Simulation summary

cubic AgTlGeF6 [F-43m, cubic], vanadium-on-Ge substitution, 1 in 4
functional: GGA-PBEsol
a-axis length: 8.467 Å
average distance from the impurity site to the 6 nearest atoms: 1.852 Å
lattice volume change on a per-atom basis: 0.132 %

Fe5Ir7 [Cmmm]
functional: PET-OMat-S (machine-learned potential)
remark: not the ground state
bulk modulus K: 216 GPa

Ga2Al3O8 [C2/m], (100) surface, 4.5 Å film
functional: GGA-PBEsol
electron work function: 6.51 eV

hexagonal SrNi3Al2 [P6/mmm, hexagonal]
functional: r²SCAN
electronic density of states near the Fermi level (within about 0.4 eV): 0.417 states/eV per atom

monoclinic Hf2Au8Zn [C2/m, monoclinic], neutral native Zn interstitial, 33-atom cell
functional: vdW-DF3-opt1
electronic density of states near the Fermi level (within about 0.4 eV): 0.354 states/eV per atom

La3RhAl3Ge2 [P31m]
functional: AM05
electronic density of states near the Fermi level (within about 0.4 eV): 0.457 states/eV per atom

monoclinic VSn2S5Se [Cm, monoclinic]
functional: vdW-DF
remark: doubtful: it includes the strain energy of another functional's geometry
ΔEf: -0.55 eV per atom

triclinic Ag2CdGeTeS3 [P1, triclinic]
functional: GGA-PBEsol
average electron effective mass: 0.09 m0

RaCa2Sb2 [P-3m1]
functional: HSE
average electron effective mass: 0.49 m0

HgTl2SnI4 [C2/m]
functional: MACE-MPA-0 (machine-learned potential)
ΔEf: -0.65 eV per atom

orthorhombic VMo11(001) surface [Immm, orthorhombic], 6.6 Å film
functional: HSEsol
electronic density of states near the Fermi level (within about 0.2 eV): 0.696 states/eV per atom

NaAsS2 [C2/c], (001) surface, 8.2 Å film
functional: vdW-DF2
valence band maximum below the vacuum level: 5.32 eV